| crystal | symmetry | system | method | remark | magnetic moment per atom [μ_B/atom] |
|---|---|---|---|---|---|
| Fe2MoB4 | - | (001)-cut slab, with a thickness of about 12 Å | r2SCAN | - | 0.42 |
| KCuBi2O6 | R32 | - | r2SCAN | - | 0.03 |
| Ru2CoNi | Pmmm | (110) surface, 8.4 Å film | r2SCAN | - | 0.56 |
| PbBiFeZrO6 | Imm2 | - | HSEsol | - | 0.50 |
| CeAsS | P4/nmm | - | r2SCAN | - | 0.23 |
| MgNiO2 | R-3m | (11-20) surface, 6.0 Å film | LDA | - | 0.46 |
| CrS2 | I-42d | - | PBE | - | 0.64 |
| NiCrTe2(010) slab | Imm2 | 17.1 Å thick film | PBE | - | 0.82 |
| Co3Tc | Pm-3m | - | WC | - | 0.31 |
| ZnCeSbO(100) slab | P4/nmm | 4.1 Å thick film | PBEsol | - | 0.27 |
| MnFeNi2 | P4/mmm | (110) surface, 7.4 Å film | LDA | - | 1.91 |
| FeBi2ScO6 | R3 | - | PBE+U | not the ground state | 0.50 |
| L10 PtCo(110) slab | - | 5.6 Å thick film | PBEsol | - | 1.23 |
| V2ErGdO8 | I-4m2 | - | r2SCAN | - | 0.83 |
| CuCrSe2 | R3m | (11-20) surface, 7.4 Å film | PBEsol | - | 0.75 |
| NiAs-type CrSb | P63/mmc | (10-10) surface, 10.3 Å film | PBEsol | - | 1.42 |